{"formula": "cubic perovskite SrNbO3", "sg": "Pm-3m", "case": "-0.75% biaxial strain in the (001) plane", "xc": "r²SCAN", "D(E) averaged from about 0.2 eV below to about 0.2 eV above E_F [states/eV per atom]": 0.244}
{"formula": "GeTaCSn", "sg": "P3m1, no. 156", "xc": "LDA", "D(E) averaged from about 0.2 eV below to about 0.2 eV above E_F [states/eV per atom]": 0.513}
{"formula": "L11 PtCu", "sg": "R-3m", "xc": "r²SCAN", "D(E) averaged from about 0.2 eV below to about 0.2 eV above E_F [states/eV per atom]": 0.388, "mean magnitude of the group velocity on the Fermi surface [10⁵ m/s]": 8.031, "energy difference ΔE with respect to the P3m1 phase [meV/atom]": -66.85}
{"formula": "Ti2CS2", "sg": "I4/mmm, no. 139", "case": "at 2 GPa", "xc": "PBE+D3(BJ)", "remark": "doubtful", "D(E) averaged from about 0.2 eV below to about 0.2 eV above E_F [states/eV per atom]": 0.268}
{"formula": "Heusler MnCo2Si", "sg": "Fm-3m", "xc": "PBEsol", "D(E) averaged from about 0.2 eV below to about 0.2 eV above E_F [states/eV per atom]": 0.300, "mean magnitude of the group velocity on the Fermi surface [10⁵ m/s]": 5.208, "spin polarization near the Fermi level [%]": 97.05, "VRH shear modulus G [GPa]": 120.6, "VRH Young's modulus [GPa]": 310.8, "C11 [GPa]": 350.7}
{"formula": "NbC", "sg": "P63/mmc", "case": "on the lattice of NbN", "xc": "PBEsol", "D(E) averaged from about 0.2 eV below to about 0.2 eV above E_F [states/eV per atom]": 0.528}
{"formula": "alpha-iron", "measured": "shear modulus 84 GPa (α, bcc), Young's modulus 197 GPa (bcc), C11 237 GPa (α, bcc, single crystal, 298 K)", "xc": "rev-vdW-DF2", "D(E) averaged from about 0.2 eV below to about 0.2 eV above E_F [states/eV per atom]": 0.981, "mean magnitude of the group velocity on the Fermi surface [10⁵ m/s]": 4.058, "spin polarization near the Fermi level [%]": 44.13, "VRH shear modulus G [GPa]": 94.13, "VRH Young's modulus [GPa]": 245.3, "C11 [GPa]": 302.6}
{"formula": "TlBi", "sg": "Pm-3m, no. 221", "xc": "PBEsol", "D(E) averaged from about 0.2 eV below to about 0.2 eV above E_F [states/eV per atom]": 0.599}